| formula | space group | case | functional | remark | result |
|---|---|---|---|---|---|
| K2TaRuO6 | Fm-3m | - | DFT-r2SCAN | doubtful: the cells may be in different spin or electronic states, so their differences needn't come from the stated change | density of states within about 0.2 eV of the Fermi level 0.173 states/eV per atom |
| ScCu2Ga4 | R-3m | - | DFT-PBEsol | - | lowest optical phonon at the zone centre (negative if imaginary) 82.21 cm⁻¹ |
| Y2ScMg | P4mm | - | DFT-PBEsol | - | bulk modulus 44 GPa |
| MoV4 | P-1 | - | DFT-r2SCAN | - | lattice constant a 3.018 Å; lattice constant b 4.990 Å; lattice constant c 4.991 Å; density 7.267 g/cm³; mean distance to the nearest neighbour 2.590 Å; mean distance from Mo to its 8 nearest neighbours 2.598 Å |
| KSmSe2 | R-3m | under an applied pressure of 1.5 GPa | DFT-PBEsol | without LO-TO splitting | highest zone-center phonon frequency 166 cm⁻¹ |
| Ta4Pt | Fmmm | - | DFT-PBEsol | - | lowest optical phonon at the zone centre (negative if imaginary) 44.43 cm⁻¹ |
| HfNiAl5 | P4/mmm | - | PET-OMat-S (machine-learned potential) | - | elastic constant C44 56.15 GPa; Poisson's ratio (Hill average) 0.262; longitudinal speed of sound in a polycrystal 5.877 km/s; transverse speed of sound in a polycrystal 3.336 km/s; elastic Debye temperature 436.2 K |
| ScAgCuAl | F-43m | - | DFT-HSE06 | - | lowest optical phonon at the zone centre (negative if imaginary) 104.5 cm⁻¹ |
| CaMgS2O8 | R-3 | - | GW (G0W0@HSE06) | - | calculated band gap 9.74 eV |
| palmierite-type Ba3Nb2O8 | R-3m | -2.4% (0001) biaxial strain | DFT-r2SCAN | - | strain normal to the (0001) plane 1.680 % |
| Nb10AgAu | C2/m | - | DFT-HSE06 | - | volume 17.7 Å³ per atom |
| LiCd2InSe4 | I-42m | - | N12 | - | volume 27.2 Å³ per atom |